Calculated properties

Formula, Case, Theory, Mo-H distance (breaking bond) [Å], Mo-H Mayer bond order (breaking bond), Si-Cl distance (breaking bond) [Å], Si-Cl Mayer bond order (breaking bond), Mo-Cl distance (forming bond) [Å], Mo-Cl Mayer bond order (forming bond)
transition state of the gas-phase reaction MoH2Cp2 + SiCl(OSiH3)3 → MoHCp2Cl + SiH(OSiH3)3, singlet path; second reactant: a molecular model of a chloride; surface modeled: silica, ωB97X-D3(BJ), 2.10, 0.18, 2.87, 0.27, 3.18, 0.31